Computed values

Q: What does DD-r2SCAN give for the Ta_Hf–S_O complex in baddeleyite-type hafnium dioxide (ground-state structure at each charge state q) (remark: not checked against measurements)?
A: The trace of the relaxation volume tensor for q = +1, EF at the VBM is -1.0 Å^3, the defect relaxation volume in charge state +1 at EF = E_CBM is 0.2 Å^3, the change in formation energy per unit tensile biaxial strain in the (001) plane for charge state +1 with the Fermi level at the valence band maximum is -200 meV/% and the rate of change of formation energy with axial tensile strain, stress applied along [100] only, charge +1, electron chemical potential at the valence band maximum is 49 meV/%.